Formula; System; Theory; Remark; Result
a-Al2O3 with an OH site density of 7.2 sites/nm²; "reaction [C2H5S2]* + MoCl5 → Cl* + [C2H5S2]MoCl4 at a full inhibitor layer of 1,2-ethanedithiol (bound by ethanedithiol + OH* → C2H5S2* + H2O; 2.7 per nm²), surface cell area 1.11 nm²"; rev-vdW-DF2//r²SCAN+rVV10; "not checked against measurements; one patch of a glass that a learned potential made; the slab has a lower form"; energy of the adsorbed products relative to the separated reactants -1.57 eV
amorphous SiO2 with 4.1 OH per nm²; "dicarbonyl(cyclopentadienyl)(ethyl)ruthenium adsorbed on a full inhibitor layer of bis(dimethylamino)dimethylsilane (bound by SiMe2(NMe2)2 + H* → SiC4H12N* + C2H7N; 2.1 per nm²), 1.45 nm² cell"; transition-state theory on r²SCAN+rVV10; "not checked against measurements; one patch of a glass that a learned potential made; the slab has a lower form; with estimated vibrations"; "molecular desorption activation energy from the local Arrhenius slope at 250 °C 0.67 eV; log10 A (s⁻¹), molecular desorption, 250 °C 17.9; log10 of the rate constant for non-dissociative desorption in s⁻¹ at 150 °C 10.0; log10 of the rate constant for non-dissociative desorption in s⁻¹ at 250 °C 11.5; log10 of the rate constant for non-dissociative desorption in s⁻¹ at 350 °C 12.5"
clean TiN(100); "reaction Mo(CO)6 → Mo(CO)5* + CO* at a full inhibitor layer of butanal (bound by butanal → C4H7O* + ½ H2; 5.6 per nm²), 1.78 nm² supercell, gas pressure 10 Pa"; transition-state theory on optB88-vdW//r²SCAN+rVV10; "not checked against measurements; from a constrained structure, not a true saddle; the product can fall back, so it assumes a further step that takes 1 s; with estimated vibrations"; "log10 of net reaction events per site per second at 150 °C, disregarding competing reactions -31.1; log10 of net reaction events per site per second at 250 °C, disregarding competing reactions -28.2; log10 of net reaction events per site per second at 350 °C, disregarding competing reactions -26.2"
a-HfO2 with an OH site density of 6.7 sites/nm²; "reaction O-H* + InMe3 → O-InMe2* + CH4 (InMe3 = trimethylindium) at a full inhibitor layer of butanethiol (bound by BuSH + OH* → C4H9S* + H2O; 3.3 per nm²), less one molecule per cell,, surface cell area 1.19 nm²"; r²SCAN+rVV10; one patch of a glass that a learned potential made; "QTAIM charge of the reacting H atom at the transition state 0.51 e; QTAIM charge of the reacting In atom at the transition state 1.39 e; QTAIM charge of the reacting C atom at the transition state -0.45 e"
pristine Cu(111); "reaction [C6H6N]* + AlCl3 → Cl* + [C6H6N]AlCl2 at a full inhibitor layer of aniline (bound by aniline → C6H6N* + ½ H2; 5.4 per nm²), 1.48 nm² supercell, gas pressure 10 Pa"; transition-state theory on r²SCAN+rVV10; "not checked against measurements; a lower path may exist; a surface atom is drawn up, over an unknown barrier; an inhibitor lifts off the surface, over an unknown barrier; from a constrained structure, not a true saddle; includes a rearrangement of the surface; the final products' energy is unknown; with estimated vibrations"; "log10 of net reaction events per site per second at 150 °C, disregarding competing reactions -24.3; log10 of net reaction events per site per second at 250 °C, disregarding competing reactions -19.5; log10 of net reaction events per site per second at 350 °C, disregarding competing reactions -16.3"
pristine Ru(0001); "reaction Ru(tmm)(CO)3 → C7H5O3Ru* + H* (by C-H scission; Ru(tmm)(CO)3 = tricarbonyl(trimethylenemethane)ruthenium) at a full inhibitor layer of phenol (bound by phenol → C6H5O* + ½ H2; 2.5 per nm²), 1.57 nm² supercell, gas pressure 10 Pa"; transition-state theory on r²SCAN+rVV10; "not checked against measurements; with estimated vibrations"; "lg(A/s⁻¹) for the forward reaction of the adsorbed reactant, T = 250 °C 12.5; log10(k/s⁻¹) from the adsorbed state at 250 °C -6.9"
pristine W(110); "reaction HfCp(NMe2)3 → Hf(C5H5)(NMe2)2* + NMe2* (HfCp(NMe2)3 = (cyclopentadienyl)tris(dimethylamido)hafnium) at a full inhibitor layer of (dimethylamino)dimethyl(octyl)silane (bound by SiMe2(nOct)(NMe2) → SiC11H26N* + CH3*; 1.3 per nm²), surface cell area 1.48 nm²"; r²SCAN+rVV10; "an unconfirmed saddle; the inhibitors move aside, over an unknown barrier"; "QTAIM charge of the reacting W atom at the transition state 0.37 e; QTAIM charge of the reacting Hf atom at the transition state 2.26 e; QTAIM charge of the reacting N atom at the transition state -1.19 e"
bare Mo(110); "(cyclopentadienyl)indium adsorbed on a full inhibitor layer of (dimethylamino)trimethylsilane (bound by SiMe3(NMe2) → SiC5H14N* + ½ H2; 2.0 per nm²), less one molecule per cell,, 1.54 nm² cell, gas at 10 Pa"; transition-state theory on rev-vdW-DF2//r²SCAN+rVV10; "not checked against measurements; with estimated vibrations"; base-10 logarithm of the equilibrium fractional coverage of the intact adsorbate at 250 °C, without reactions 0.0
a-Si3N4 surface bearing 4.3 NH2 groups and 4.3 NH groups per nm²; "bis(cyclopentadienyl)dihydridomolybdenum adsorbed on a full inhibitor layer of acetic acid (bound by AcOH + NH2* → C2H3O2* + NH3; 4.3 per nm²), less one molecule per cell,, surface cell area 1.16 nm²"; rev-vdW-DF2//r²SCAN+rVV10; "not checked against measurements; one patch of a glass that a learned potential made; the slab has a lower form"; molecular adsorption energy, E(surface + molecule) − E(surface) − E(molecule) -0.76 eV
a-InGaZnO4 with an OH site density of 6.9 sites/nm²; "reaction [C6H6N]* + Ru(tmm)(CO)3 → [C6H6N]Ru(tmm)(CO)2* + CO (Ru(tmm)(CO)3 = tricarbonyl(trimethylenemethane)ruthenium) at a full inhibitor layer of aniline (bound by aniline + OH* → C6H6N* + H2O; 4.3 per nm²), less one molecule per cell,, 1.16 nm² supercell, gas pressure 10 Pa"; transition-state theory on HSE06-D3(BJ)//r²SCAN+rVV10; "not checked against measurements; a higher saddle may lie on the way; a spectator ligand has slipped on or left its metal; one patch of a glass that a learned potential made; the slab has a lower form; with estimated vibrations"; log10(k/s⁻¹) from the adsorbed state at 250 °C -19.2
Co native oxide surface model: wurtzite CoO(0001), 5.7 OH/nm², all bridging; "tricarbonyl(trimethylenemethane)ruthenium adsorbed on a full inhibitor layer of aniline (bound by aniline + OH* → C6H6N* + H2O; 3.6 per nm²), less one molecule per cell,, surface cell area 1.40 nm²"; transition-state theory on rev-vdW-DF2//r²SCAN+rVV10; "not checked against measurements; this method nearly closes the oxide's gap; with estimated vibrations"; log10 of the rate constant for non-dissociative desorption in s⁻¹ at 150 °C 12.1
hexagonal La2O3(0001) surface with a hydroxyl density of 10.0 OH/nm²; "reaction O-H* + MoCl5 → O-MoCl4* + HCl at a full inhibitor layer of butanethiol (bound by BuSH + OH* → C4H9S* + H2O; 5.8 per nm²), less one molecule per cell,, surface cell area 1.20 nm²"; r²SCAN+rVV10; "not checked against measurements; the slab has a lower form; the surface has many forms, and lower ones may exist"; ΔE_rxn (separated reactants → separated products) -0.43 eV